How well do first-principles methods describe Gd3Ni7B2 (P63/mmc)?

Lattice constant c: measured: 14.26 Å (298 K); 14.342 Å (298 K) | calculated: PBE+U 14.36 Å
Lattice constant a: measured: 5.115 Å (298 K); 5.118 Å (298 K) | calculated: PBE+U 5.12 Å
Net moment: measured: 1.74 μB (saturation moment per atom, 4.2 K, at 7 T) | calculated: DFT-r2SCAN 0.598 μB/atom; PBE+U 1.785 μB/atom